W2NbSb [P42/mmc, tetragonal] / SOGGA11 / volume per atom 17 Å³/atom